Simulation summary

compound	system	functional	remark	result
amorphous In-Zn oxide (In:Zn = 5:1)	Zn atom (bonded to 4 O; 3.87 Å from the defect) at interstitial H (charge -1; as H on metal; nearest metals In at 1.9 Å, In at 2.0 Å, In at 2.8 Å, Zn at 3.0 Å and In at 3.2 Å)	LAK on r2SCAN geometries	such values missed their lab check; a learned potential made the glass; usually not the lowest form at this charge; includes a lasting rearrangement of the glass	⁶⁷Zn quadrupole coupling C_Q (eQV_zz/h) -25.6 MHz
In-Ga-Zn oxide (amorphous, 2:3:1 metal atomic ratio)	Zn atom (bonded to 4 O; 3.02 Å from the defect) at an O vacancy holding two H (charge 0; as two H on metals; the missing O was bonded to 2 In and 1 Ga; nearest metals Ga at 1.8 Å, In at 2.1 Å, In at 2.5 Å, Ga at 3.0 Å and Zn at 3.0 Å)	LAK on r2SCAN geometries	such values missed their lab check; a learned potential made the glass; the sign means little, as η is near 1	⁶⁷Zn quadrupole coupling C_Q (eQV_zz/h) -17.8 MHz
bare Cu(100) slab	surface Cu atom (bonded to H and 8 Cu; level with the adsorbate-free surface's top heavy atom; one of 4 alike) beside reacted HBr (split into Br (on Cu) and H (on Cu)), surface coverage 0.99 nm⁻²	r2SCAN ΔSCF on r2SCAN+rVV10 geometries	other products may be lower	Cu 2p3/2 binding energy (referenced to the Fermi level, calibrated to one measured line) 932.64 eV; XPS chemical shift of Cu 2p3/2 from the substrate component -0.17 eV; initial-state component of the Cu 2p3/2 binding energy shift with respect to the substrate line -0.42 eV; final-state contribution to the Cu 2p3/2 core-level shift relative to the substrate peak 0.25 eV
N at a Σ = 13 (510)[001] symmetric tilt GB in body-centred cubic W	optimal segregation site, A = 0.77 nm² per solute atom	r2SCAN meta-GGA	-	r_min(N–W) measured from the solute 1.92 Å; Bader charge on the N solute atom -1.53 e; Voronoi volume VV of solute N 12.3 Å³